DFT results

When Na3SbS4 [P-421c] (at 3 GPa) is calculated with mBJ, the computed direct gap E_g,dir is 2.720 eV. In experiments on CuInS1.5Se0.5 (alloy, I-42d), the band gap is 1.3 eV (film, spray pyrolysis). We ran r²SCANh+D4 on Cu2In2S3Se [C2] (-0.5% uniaxial strain along [010]) and found that its computed direct gap E_g,dir is 0.946 eV.